## O vacancy with added 2 F near the interface of SiO2 on Si(001) (model 2), 5.2 Å into the amorphous SiO2 from interface 1
DFT-r2SCAN results
remark: one site in one model; shallow levels aren't counted
q for all EF within the Si band gap: 0.00 e

## interstitial O near the interfaces of ZrO₂ over SiO₂ on Si(001), 2.3 Å into the amorphous SiO2 from interface 3, the second interface of SiO2 with ZrO2, bonded to 1 O + 1 Si at charge 0
DFT-HSE06 results
remark: one site in one model; shallow levels aren't counted
q for all EF within the Si band gap: 0.00 e

## O-for-N substitution at an N dangling-bond site back-bonded to two Si, near the Si₂N₂O/Si(001) interface, 3.2 Å into the amorphous Si2N2O from interface 2
DFT-r2SCAN results
remark: one site in one model; shallow levels aren't counted
q for all EF within the Si band gap: 0.00 e